First-principles data

Formula  Case  Functional  Remark  Result
H2S adsorbed on bare Ru(10-10)  coverage 1.09 per nm², intact  r2SCAN+rVV10  this method missed its lab check; at best metastable, as a reacted form is lower in r2SCAN+rVV10  adsorption energy, defined as E(adsorbate/surface) − E(surface) − E(free adsorbate) -1.63 eV
acetone adsorbed on bare anatase TiO2(101)  molecularly adsorbed at 0.86 per nm²  ωB97M-V//r2SCAN+rVV10  -  adsorption energy, defined as E(adsorbate/surface) − E(surface) − E(free adsorbate) -1.19 eV
MoCl₄ adsorbed on the Mo(110) surface precovered with 10.7 × 10^14 H atoms/cm²  supercell area of 1.12 nm²  optB88-vdW//rev-vdW-DF2  the same calculation in rev-vdW-DF2 missed its lab check on clean surfaces; it may split as it lands  energy of adsorption (negative = exothermic) -4.31 eV
CH3 adsorbed on Si-terminated C49-TiSi2(021) (axes a < c < b)  -  RPBE//rev-vdW-DF2  the same calculation in rev-vdW-DF2 missed its lab check  energy of adsorption (negative = exothermic) -2.16 eV; ΔE_form (ref. CH₄(g) and H₂(g)) 0.21 eV